Calculated properties

crystal & symmetry & method & bulk modulus [GPa] \\
\hline
Ti2NbCN2 & Immm & SevenNet-l3i5 (machine-learned potential) & 282 \\
CoCu & C2/m & MACE-MPA-0 (machine-learned potential) & 161 \\